{"compound": "tetragonal Mn3Co4Ge", "space_group": "I4/mmm", "method": "r2SCAN with spin–orbit coupling", "magnetic anisotropy constant [MJ/m³]": 0.23, "magnetic anisotropy energy [meV per magnetic atom]": 0.019, "magnetic anisotropy field [T]": 0.35, "magnetic hardness parameter": 0.32, "bound on the energy product [kJ/m³]": 359}
{"compound": "tetragonal LaCoRhP2", "space_group": "I-4m2", "method": "r2SCAN with spin–orbit coupling", "magnetic anisotropy constant [MJ/m³]": 0.18, "magnetic anisotropy energy [meV per magnetic atom]": 0.095}
{"compound": "triclinic C30H26MnN4O4S2", "space_group": "P-1", "method": "r2SCAN with spin–orbit coupling", "magnetic anisotropy constant [MJ/m³]": 0.0051}
{"compound": "orthorhombic FeRh4Pt5", "space_group": "Pmmm", "method": "r2SCAN with spin–orbit coupling", "magnetic anisotropy constant [MJ/m³]": 1.04, "magnetic anisotropy energy [meV per magnetic atom]": 0.94, "magnetic anisotropy field [T]": 4.3, "magnetic hardness parameter": 1.90}
{"compound": "tetragonal VPd4Al", "space_group": "P4/mmm", "method": "r2SCAN with spin–orbit coupling", "magnetic anisotropy constant [MJ/m³]": 0.28, "magnetic anisotropy energy [meV per magnetic atom]": 0.15}
{"compound": "orthorhombic La2Co2GaC", "space_group": "Immm", "method": "r2SCAN with spin–orbit coupling", "magnetic anisotropy constant [MJ/m³]": 0.24, "magnetic anisotropy energy [meV per magnetic atom]": 0.083}
{"compound": "tetragonal TaCo5Ga4", "space_group": "P4/mmm", "method": "r2SCAN with spin–orbit coupling", "magnetic anisotropy constant [MJ/m³]": 0.25, "magnetic anisotropy energy [meV per magnetic atom]": 0.039}
{"compound": "tetragonal CoCrWO6", "space_group": "P42nm", "method": "r2SCAN with spin–orbit coupling", "magnetic anisotropy constant [MJ/m³]": 0.99, "magnetic anisotropy energy [meV per magnetic atom]": 0.56}
{"compound": "hexagonal ScMn3Si2", "space_group": "P6/mmm", "method": "r2SCAN with spin–orbit coupling", "magnetic anisotropy constant [MJ/m³]": 0.24, "magnetic anisotropy energy [meV per magnetic atom]": 0.045}
{"compound": "V4WMn5", "space_group": "P4/mmm", "method": "r2SCAN with spin–orbit coupling", "magnetic anisotropy constant [MJ/m³]": -0.88, "magnetic anisotropy energy [meV per magnetic atom]": -0.081}
{"compound": "tetragonal FeNi5As", "space_group": "P4/mmm", "method": "r2SCAN with spin–orbit coupling", "magnetic anisotropy constant [MJ/m³]": -0.69, "magnetic anisotropy energy [meV per magnetic atom]": -0.18}
{"compound": "hexagonal V5CAs3", "space_group": "P63/mcm", "method": "r2SCAN with spin–orbit coupling", "magnetic anisotropy constant [MJ/m³]": -0.047, "magnetic anisotropy energy [meV per magnetic atom]": -0.017}
{"compound": "orthorhombic V3AlB4", "space_group": "Pmmm", "method": "r2SCAN with spin–orbit coupling", "magnetic anisotropy constant [MJ/m³]": 0.012, "magnetic anisotropy energy [meV per magnetic atom]": 0.0028}
{"compound": "orthorhombic CuCrZrSe4", "space_group": "Imma", "method": "r2SCAN with spin–orbit coupling", "magnetic anisotropy constant [MJ/m³]": 0.011, "magnetic anisotropy energy [meV per magnetic atom]": 0.010}
{"compound": "orthorhombic MoSe2Cl12", "space_group": "Fdd2", "method": "r2SCAN with spin–orbit coupling", "magnetic anisotropy constant [MJ/m³]": 0.48, "magnetic anisotropy energy [meV per magnetic atom]": 1.2}
{"compound": "orthorhombic V4MoRu3", "space_group": "Pmmm", "method": "r2SCAN with spin–orbit coupling", "magnetic anisotropy constant [MJ/m³]": 0.0066, "magnetic anisotropy energy [meV per magnetic atom]": 0.0011}
{"compound": "hexagonal ScFe3Si2", "space_group": "P6/mmm", "method": "r2SCAN with spin–orbit coupling", "magnetic anisotropy constant [MJ/m³]": -0.52, "magnetic anisotropy energy [meV per magnetic atom]": -0.087}
{"compound": "tetragonal Mn3Ni12Zn", "space_group": "P4/mmm", "method": "r2SCAN with spin–orbit coupling", "magnetic anisotropy constant [MJ/m³]": -0.066, "magnetic anisotropy energy [meV per magnetic atom]": -0.0052}
{"compound": "tetragonal V5S4", "space_group": "I4/m", "method": "r2SCAN with spin–orbit coupling", "magnetic anisotropy constant [MJ/m³]": -0.093, "magnetic anisotropy energy [meV per magnetic atom]": -0.015}
{"compound": "monoclinic V2Ni3Pd2", "space_group": "C2/m", "method": "r2SCAN with spin–orbit coupling", "magnetic anisotropy constant [MJ/m³]": 0.093, "magnetic anisotropy energy [meV per magnetic atom]": 0.025}
{"compound": "tetragonal Ti3Ni12Zn", "space_group": "P4/mmm", "method": "r2SCAN with spin–orbit coupling", "magnetic anisotropy constant [MJ/m³]": 0.021, "magnetic anisotropy energy [meV per magnetic atom]": 0.024}
{"compound": "hexagonal HfFeAl", "space_group": "P-62m", "method": "r2SCAN with spin–orbit coupling", "magnetic anisotropy constant [MJ/m³]": 1.79, "magnetic anisotropy energy [meV per magnetic atom]": 0.53}
{"compound": "tetragonal Sc4CoZn3", "space_group": "P4/mmm", "method": "r2SCAN with spin–orbit coupling", "magnetic anisotropy constant [MJ/m³]": -0.032, "magnetic anisotropy energy [meV per magnetic atom]": -0.028}
{"compound": "tetragonal Zr3Co2Al5", "space_group": "P4/mbm", "method": "r2SCAN with spin–orbit coupling", "magnetic anisotropy constant [MJ/m³]": -0.032, "magnetic anisotropy energy [meV per magnetic atom]": -0.016}
{"compound": "KMgCrBr6", "space_group": "P-31c", "method": "r2SCAN with spin–orbit coupling", "magnetic anisotropy constant [MJ/m³]": 0.0029, "magnetic anisotropy energy [meV per magnetic atom]": 0.0049}
{"compound": "monoclinic CoIr6Zn", "space_group": "C2/m", "method": "r2SCAN with spin–orbit coupling", "magnetic anisotropy constant [MJ/m³]": 0.53, "magnetic anisotropy energy [meV per magnetic atom]": 0.37}
{"compound": "orthorhombic Zr3Co2Zn9", "space_group": "Immm", "method": "r2SCAN with spin–orbit coupling", "magnetic anisotropy constant [MJ/m³]": 0.032, "magnetic anisotropy energy [meV per magnetic atom]": 0.022}
{"compound": "tetragonal FeRh3", "space_group": "I4/mmm", "method": "r2SCAN with spin–orbit coupling", "magnetic anisotropy constant [MJ/m³]": 0.088, "magnetic anisotropy energy [meV per magnetic atom]": 0.030}
{"compound": "tetragonal CaCo4B4", "space_group": "P42/n", "method": "r2SCAN with spin–orbit coupling", "magnetic anisotropy constant [MJ/m³]": 0.12, "magnetic anisotropy energy [meV per magnetic atom]": 0.035}
{"compound": "tetragonal Fe2Ge", "space_group": "I4/mmm", "method": "r2SCAN with spin–orbit coupling", "magnetic anisotropy constant [MJ/m³]": -0.58, "magnetic anisotropy energy [meV per magnetic atom]": -0.069}
{"compound": "tetragonal Sc3FeRh4", "space_group": "P4/mmm", "method": "r2SCAN with spin–orbit coupling", "magnetic anisotropy constant [MJ/m³]": -0.69, "magnetic anisotropy energy [meV per magnetic atom]": -0.54}
{"compound": "V4GaAl", "space_group": "P4/mmm", "method": "r2SCAN with spin–orbit coupling", "magnetic anisotropy constant [MJ/m³]": 0.093, "magnetic anisotropy energy [meV per magnetic atom]": 0.012}